DFT results

Si0.77Zr0.14Y0.09O0.839N0.744 glass
functional: r²SCAN
remark: a learned potential made the glass
static relative permittivity εr: 9.55